Computed values

With PET-OMat-S (machine-learned potential), we obtain for CuAu-ordered Ga$_{0.5}$Al$_{0.5}$N an energy relative to the Pmn21 structure of 9.24 meV/atom.